Computed values

We ran GGA-PBEsol on TiV3Co4Si4 (space group Pm) and found that its average nearest-neighbor distance around Co (CN = 4) is 2.249 Å.

We ran GGA-PBEsol on monoclinic Co3NiHfZrSi4 (space group P2) and found that its average nearest-neighbor distance around Co (CN = 4) is 2.223 Å and its average nearest-neighbor distance around Ni (CN = 4) is 2.236 Å.

We ran GGA-PBEsol on monoclinic TiV3Co3PdSi4 (space group Pm) and found that its average nearest-neighbor distance around Co (CN = 4) is 2.267 Å and its average nearest-neighbor distance around Pd (CN = 4) is 2.352 Å.